Simulation summary

formula	symmetry	case	theory	result
breithauptite (nickel monoantimonide)	-	-	DFT (PBEsol)	resistivity times mean free path, ρλ (in the basal plane) 9.421 10⁻¹⁶ Ω m²; resistivity times mean free path, ρλ (along c) 10.30 10⁻¹⁶ Ω m²
Hf$_2$Au	I4/mmm	-	DFT (PBEsol)	resistivity times mean free path, ρλ (in the basal plane) 18.89 10⁻¹⁶ Ω m²
Sm-type metallic lithium	-	-	DFT (PBEsol)	resistivity times mean free path, ρλ (in the basal plane) 9.502 10⁻¹⁶ Ω m²; resistivity times mean free path, ρλ (along c) 9.836 10⁻¹⁶ Ω m²; energy relative to the bcc structure -1.66 meV/atom
α-titanium	P6$_3$/mmc	-	DFT (PBEsol)	resistivity times mean free path, ρλ (in the basal plane) 12.35 10⁻¹⁶ Ω m²; resistivity times mean free path, ρλ (along c) 9.878 10⁻¹⁶ Ω m²
LuAg2	I4/mmm	-	DFT (PBEsol)	resistivity times mean free path, ρλ (in the basal plane) 15.04 10⁻¹⁶ Ω m²; resistivity times mean free path, ρλ (along c) 16.94 10⁻¹⁶ Ω m²
CuSe	P4/nmm	-	rev-vdW-DF2	resistivity times mean free path, ρλ (in the basal plane) 10.06 10⁻¹⁶ Ω m²; resistivity times mean free path, ρλ (along c) 11.98 10⁻¹⁶ Ω m²
β1-PdZn	-	-	optB88-vdW	resistivity times mean free path, ρλ (in the basal plane) 14.55 10⁻¹⁶ Ω m²; resistivity times mean free path, ρλ (along c) 7.324 10⁻¹⁶ Ω m²
NbCrGe	P3m1	-	DFT (PBEsol)	resistivity times mean free path, ρλ (in the basal plane) 12.50 10⁻¹⁶ Ω m²; resistivity times mean free path, ρλ (along c) 13.71 10⁻¹⁶ Ω m²
RhCo$_3$	R$\bar{3}$m	-	DFT (PBEsol)	resistivity times mean free path, ρλ (in the basal plane) 5.236 10⁻¹⁶ Ω m²; resistivity times mean free path, ρλ (along c) 6.249 10⁻¹⁶ Ω m²
zirconium mononitride (ZrN)	P6$_3$/mmc	fixed NbN cell	DFT (PBE)	resistivity times mean free path, ρλ (in the basal plane) 17.30 10⁻¹⁶ Ω m²; resistivity times mean free path, ρλ (along c) 5.247 10⁻¹⁶ Ω m²
TaWN$_2$	P$\bar{6}$m2	-	DFT (PBEsol)	resistivity times mean free path, ρλ (in the basal plane) 8.424 10⁻¹⁶ Ω m²; resistivity times mean free path, ρλ (along c) 8.513 10⁻¹⁶ Ω m²
TiCoCuAl	P4mm	-	DFT (PBE)	resistivity times mean free path, ρλ (in the basal plane) 9.884 10⁻¹⁶ Ω m²; resistivity times mean free path, ρλ (along c) 16.56 10⁻¹⁶ Ω m²
TiAgGa2	P4/mmm	-	DFT (PBEsol)	resistivity times mean free path, ρλ (in the basal plane) 17.32 10⁻¹⁶ Ω m²; resistivity times mean free path, ρλ (along c) 9.784 10⁻¹⁶ Ω m²
ZrGa$_3$	I4/mmm	-	DFT (PBE)	resistivity times mean free path, ρλ (in the basal plane) 15.01 10⁻¹⁶ Ω m²; resistivity times mean free path, ρλ (along c) 16.59 10⁻¹⁶ Ω m²
HfTaC$_2$	R$\bar{3}$m	-	DFT (PBEsol)	resistivity times mean free path, ρλ (in the basal plane) 10.38 10⁻¹⁶ Ω m²; resistivity times mean free path, ρλ (along c) 9.506 10⁻¹⁶ Ω m²
LiBi	P4/mmm	-	DFT (PBE)	resistivity times mean free path, ρλ (in the basal plane) 8.651 10⁻¹⁶ Ω m²; resistivity times mean free path, ρλ (along c) 15.54 10⁻¹⁶ Ω m²